underdense amorphous InGaZnO4 of density 5.53 g/cm³, O atom (neighbours Ga at 1.94 Å (which has 4 O), Zn at 2.04 Å (4 O), In at 2.26 Å (4 O), In at 2.32 Å (6 O); 2.91 Å from the defect) at an O vacancy holding one H (charge +1; as H on metal; the missing O was bonded to 2 In and 1 Zn; nearest metals In at 1.9 Å, In at 2.0 Å, In at 3.2 Å, Zn at 3.4 Å and In at 3.4 Å) by DFT (r2SCAN) (remark: not checked against measurements; a learned potential made the glass; includes a lasting rearrangement of the glass; without the cell's charged background, about 0.2 eV higher per unit of positive charge; with the core hole its sign may differ) => initial-state O 1s core-level binding energy shift relative to the O average in the defect-free film 0.12 eV, initial-state contribution to the O 1s binding energy shift, referenced to the same atom with no defect present -0.55 eV